Simulation summary

vdW-DF-cx predicts that the (110) facet of intermetallic Mo2RhNi (Pmmm) (6.6 Å thick) (remark: doubtful: it includes the strain energy of another functional's geometry) has a surface formation energy of 3.00 J m⁻².
hybrid DFT (HSE06) gives the (110) facet of intermetallic TaMn4Al3 (P4/mmm) (8.5 Å thick) (remark: doubtful: it includes the strain energy of another functional's geometry) a surface formation energy of 1.60 J m⁻².
hybrid DFT (HSE06) gives the (110) facet of intermetallic Nb2W6Mo3 (C2/m) (8.8 Å thick) (remark: doubtful: it includes the strain energy of another functional's geometry) a surface formation energy of 3.56 J m⁻².
EAM (force field) gives the (0001) facet of intermetallic Fe2Co3 (R-3m) (8.1 Å thick) a surface formation energy of 2.27 J m⁻².
HSE12s gives the (010) facet of PtPd5GeSi2 (Amm2) (5.6 Å thick) (remark: doubtful: it includes the strain energy of another functional's geometry) a surface formation energy of 1.46 J m⁻².
SevenNet-0 (machine-learned potential) predicts that the (001) facet of RuNiGeSi (P2_1) (13.9 Å thick) has a surface formation energy of 1.05 J m⁻².
DFT (r2SCAN) predicts that the (110) facet of GdCrO4 zircon (5.1 Å thick) (remark: doubtful: it includes the strain energy of another functional's geometry) has a surface formation energy of 0.77 J m⁻².
DFT (PBEsol) predicts that the (100) facet of intermetallic FeCoNi3 (I4mm) (6.1 Å thick) has a surface formation energy of 2.77 J m⁻².